DFT (PBEsol) run on BeCd₄SSe₄ (Imm2) finished: computed bandgap energy = 0.75 eV
HISS run on LaNiSi₂ (R-3m) finished: computed bandgap energy = 0.00 eV
HISS run on BaPt₂As₂ (I4/mmm) finished: computed bandgap energy = 0.00 eV
rVV10 run on ordered NbSe₁.₅Te₀.₅ (P-6m2) finished: computed bandgap energy = 0.00 eV